DFT results

r²SCAN run on Ce2CoGe (P21/m, no. 11) finished: Ce–Co nearest-neighbor distance = 2.04 Å, Co–Ge nearest-neighbor distance = 2.43 Å, Ce–Ge nearest-neighbor distance = 2.98 Å
r²SCAN run on Sr2Pt2Au (Immm) finished: nearest-neighbour Pt–Pt distance = 2.68 Å, Pt–Au nearest-neighbor distance = 2.78 Å, Sr–Pt nearest-neighbor distance = 3.10 Å
r²SCAN run on Ag2Au (I4/mmm, no. 139) finished: nearest-neighbour Ag–Ag distance = 2.89 Å, nearest-neighbour Au–Au distance = 2.89 Å
r²SCAN run on Ag2SeO4 (Fddd, no. 70) finished: Se–O nearest-neighbor distance = 1.66 Å, Ag–O nearest-neighbor distance = 2.35 Å
r²SCAN+rVV10 run on RbCuWS4 (P21/m, no. 11) finished: W–S nearest-neighbor distance = 2.19 Å, Cu–S nearest-neighbor distance = 2.27 Å, Rb–S nearest-neighbor distance = 3.40 Å
r²SCAN+rVV10 run on TlPmCdCl6 (P-31c, no. 163) finished: Cd–Cl nearest-neighbor distance = 2.64 Å, Pm–Cl nearest-neighbor distance = 2.72 Å, Tl–Cl nearest-neighbor distance = 3.16 Å
r²SCAN run on Mn2Pu5S12 (C2/m, no. 12) finished: Mn–S nearest-neighbor distance = 2.36 Å, Pu–S nearest-neighbor distance = 2.69 Å
r²SCAN+U+rVV10 run on RbGe2VCl8 (P-1, no. 2) finished: Ge–Cl nearest-neighbor distance = 2.25 Å, V–Cl nearest-neighbor distance = 2.36 Å, Rb–Cl nearest-neighbor distance = 3.34 Å